{"formula": "calcium-doped wurtzite ZnO (8.33% of cation sites)", "case": "film orientation (0001), 0% biaxial strain, single quasi-random Zn44Ca4O48 supercell, mono-domain", "xc": "r2SCAN", "remark": "the same calculation in r2SCAN+rVV10 missed its lab check", "piezoelectric constant d33,f of a clamped film (along its normal) [pm/V]": 7.74}
{"formula": "the reaction CNH2* → CNH* + H* on Co/Si-terminated CoSi(100)", "xc": "rev-vdW-DF2", "remark": "this method missed its lab check", "activation barrier from the adsorbed reactant [eV]": 0.78}
{"formula": "OsAl", "sg": "Pm-3m, No. 221", "case": "randomly distributed Os_Al substitutional defects, 6.1 defects per 100 lattice sites, i.e. 12% of the Al sublattice", "xc": "LDA on PBEsol geometries", "remark": "run without spin, though such a defect may be magnetic", "density of states at the Fermi level [states/(eV atom)]": 0.71}
{"formula": "amorphous SiO2 surface with an OH density of 4.1 nm⁻²", "case": "reaction O-H* + HfCl4 → O-HfCl3* + HCl at a full inhibitor layer of butyltrihydroxysilane (bound by Si(nBu)(OH)3 + H* → SiC4H11O2* + H2O; 2.8 per nm²), less one molecule per cell,, 1.45 nm² periodic slab model", "xc": "optB88-vdW//r2SCAN+rVV10", "remark": "not checked against measurements; one patch of a glass that a learned potential made; the slab has a lower form; the top may be a constrained point on the way into the layer", "transition-state energy (relative to the separated reactants) [eV]": -1.10, "activation barrier (from the adsorbed state) [eV]": 0.60, "shift of the transition-state energy by the inhibitor (inhibited less uninhibited surface, each at its best site) [eV]": -0.41}
{"formula": "fluorinated beta-Ga2O3(010), 11.6 F/nm²", "case": "reaction Ga* + F* + Zn(C2H5)2(g) → Ga(C2H5)* + ZnF(C2H5)(g) at a top Ga atom (originally bonded to 3 F and 2 O), in-plane supercell area: 1.37 nm2", "xc": "RPBE//r2SCAN+rVV10", "remark": "not checked against measurements; the surface is metastable, as it has a lower form", "reaction energy of the ligand's uptake [eV]": -0.60}
{"formula": "Al at the Σ5 (210)[001] symmetric tilt grain boundary of Ir (fcc)", "case": "solute concentration per unit boundary area: 1.21 nm⁻²", "xc": "RPBE", "remark": "the same calculation in r2SCAN missed its lab check", "segregation energy from its most stable site in bulk Ir (negative if bound) (most stable site) [eV]": -0.39}
{"formula": "a bilayer of WSSe (Se-W-S from the bottom) on MoSSe (S-Mo-Se from the bottom) in AbA BaB stacking", "case": "sites lettered from the bottom, anions in capitals, strained to a common lattice", "xc": "optB86b-vdW", "remark": "not checked against measurements; sensitive to the choice of valence shells", "interlayer spacing between the facing atomic planes [Å]": 3.207}
{"formula": "bixbyite In2O3", "sg": "Ia-3, No. 206", "case": "sulfur atom occupying an oxygen lattice site, overall spin moment 0 μB when the defect charge is +2, 1 μB when it is +1", "xc": "HISS + one-dimensional multiphonon theory with HSE06 coupling", "remark": "a lower electronic state was found; one charge is never the lowest (negative U); other routes probably dominate; such values missed their lab check badly, and real capture can be far faster", "direct multiphonon capture cross-section at 300 K (electron capture at charge +2) [cm²]": 1.3e-19}
{"formula": "β-Si3N4(0001) terminated with 6.0 NH2 and 6.0 NH groups per nm²", "case": "reaction N-H* + SiH2I2 → N-SiH2I* + HI (first ligand exchange), 1.50 nm² simulation cell", "xc": "r2SCAN+rVV10", "remark": "not checked against measurements", "adsorption energy before reaction (negative if bound) [eV]": -0.64, "reaction energy (from the separated reactants to the separated products) [eV]": -0.16, "reaction energy (from the separated reactants to the adsorbed products, before desorption) [eV]": -1.02, "desorption energy of the gaseous product [eV]": 0.86}
{"formula": "a-InGaZnO4 obtained at a quenching rate of 270 K ps⁻¹", "case": "H atom (neighbours Zn at 1.59 Å (which has 3 O), Zn at 2.02 Å (4 O); nearest O at 2.65 and 2.66 Å) at interstitial H (charge -1; as H on metal; nearest metals Zn at 1.6 Å, Zn at 2.0 Å, In at 2.7 Å, Ga at 2.8 Å and Zn at 3.1 Å)", "xc": "r2SCAN", "remark": "such values missed their lab check, which had only other elements; a learned potential made the glass; usually not the lowest form at this charge; includes a lasting rearrangement of the glass", "quadrupole coupling C_Q of ²H [MHz]": 0.055, "field-gradient asymmetry η": 0.26}
{"formula": "complex of N_Te and an adjacent in-plane V_Te in a free-standing 2H-phase MoTe2 monolayer", "xc": "HSE06", "remark": "a lower bound, as the guest's own compounds aren't counted; not checked against measurements", "formation energy when neutral (Mo-rich, with N from N2 gas) [eV]": 2.75, "formation energy when neutral (Te-rich, with N from N2 gas) [eV]": 3.75}
{"formula": "isolated neutral Bi–Bi diatomic system", "case": "lowest-lying state found, rV(r)/(Z_1Z_2) in atomic units", "xc": "scalar-relativistic r2SCAN", "remark": "not checked against measurements; lacks spin-orbit coupling, which matters here", "screening function (1.2 Å apart)": 0.00235, "screening function (1.3 Å apart)": 0.00167, "screening function (1.4 Å apart)": 0.00119, "screening function (1.5 Å apart)": 0.000842, "screening function (1.6 Å apart)": 0.000593, "screening function (1.8 Å apart)": 0.000276}